Computed values

r2SCAN+rVV10 gives VC10N2H8F3 (I222) a C11 of 81.5 GPa, a C12 of 11.7 GPa, a C13 of 5.5 GPa, a C22 of 43.2 GPa, a C23 of 9.7 GPa and a C33 of 259 GPa.